## AgGe2P3 [Cc]
revM11 results
remark: doubtful
theoretical band-gap energy: 4.3 eV

## BrCl2F3Si [Cmce], at 0.5 GPa
r2SCAN+D3(BJ) results
theoretical band-gap energy: 2.6 eV

## MgPd4Sb3Sr2 [P-4m2], +1.2% biaxial strain in the (100) plane
LDA results
theoretical band-gap energy: 0.0 eV

## Br4Cs2I2Ti [C2/m], on the lattice of Rb2TiBr4I2
HSE06 results
theoretical band-gap energy: 2.3 eV
experimental value: unstrained Br4Cs2I2Ti (phase not stated): band gap 1.38 eV

## Hg4Se5Sn [R-3m], on the lattice of Pb4SnSe5
HSE06 results
theoretical band-gap energy: 0.0 eV

## AlMgScTe4 [I-4], -0.5% uniaxial strain along [110]
PBEsol results
theoretical band-gap energy: 1.3 eV

## C4MoNbSi2 [P3m1], P3m1 order with 10% unlike pairs
HSE06 results
theoretical band-gap energy: 0.0 eV

## BaNiP4Pd [I-4m2], -1.5% uniaxial strain along [100], other dimensions held
PBEsol results
theoretical band-gap energy: 0.0 eV